Calculated properties

## (100)-oriented Ba2Si5N8 surface (space group #31)
r2SCAN results
γ_surf: 1.8 J m⁻²

## BaHf6Ta2Sb4S24 (space group #1)
r2SCAN results
shear modulus: 17 GPa
elastic modulus: 40 GPa

## Ba6PtBi2 (space group Immm)
r2SCAN+rVV10 results
ρ_calc: 6.45 g cm⁻³
energy above the lowest-energy combination of other phases: 118 meV/atom
cohesion energy: 3.53 eV atom⁻¹
total DOS at the Fermi energy: 0.44 per eV per atom

## Mo2P (space group Pnma)
r2SCAN results
net spin moment: 0.0 Bohr magnetons per atom

## Ti3O (space group Pmma), (111) surface
r2SCAN results
γ_surf: 2.3 J m⁻²

## VCrFeCo3 (space group #156), single copper impurity atom
r2SCAN results
solution energy of Cu: 0.35 eV
solution enthalpy ΔH_sol of Cu at the solid solubility limit: 0.35 eV
Cu solute misfit volume ΔV: -2.1 Å3
heat of solution at saturation minus that from the element: 0.00 eV

## Zr5Si2C2N6 (space group #166)
r2SCAN results
shear modulus: 172 GPa
elastic modulus: 418 GPa

## Li2Ni2B (space group P4/mbm)
PBEsol results
ρ_calc: 4.35 g cm⁻³
energy above the lowest-energy combination of other phases: 43 meV/atom
total DOS at the Fermi energy: 0.22 per eV per atom

## (110)-oriented ScZr3Ru4Te4 surface (space group #215)
r2SCAN results
remark: on the ScZrRu2Te2 side of (110), C next to Ru and Zr, H to Ru and Sc
dissociative chemisorption energy of CH4 with fragments on neighbouring sites at the r²SCAN level: -0.52 eV

## La2MgSnO6 (space group P21/c)
r2SCAN+rVV10 results
ΔH_f: -3.1 eV atom⁻¹

## La4N3F (space group #166)
r2SCAN results
net spin moment: 0.0 Bohr magnetons per atom

## Ag5Nb8O24 (space group #16)
r2SCAN results
K_0: 149 GPa

## NaCaSb (space group #62)
HSE06 results
calculated VBM–CBM gap: 1.7 eV

## MoGaAl (space group #38)
r2SCAN results
V/N: 15 Å³/atom

## ZnInAlSnN4 (space group #7)
DD-RSH-CAM with spin-orbit coupling results
calculated E_g^dir − E_g (DD-RSH-CAM): 0.00 eV

## Ga2S3 (space group #115), substitutional P on the S site
r2SCAN+rVV10, against HSE06's band edges results
acceptor level position above E_v: 1.04 eV
energy separation between the deepest defect level and the nearest band edge: 1.04 eV
defect luminescence band maximum: 1.46 eV
classical capture barrier: 0.72 eV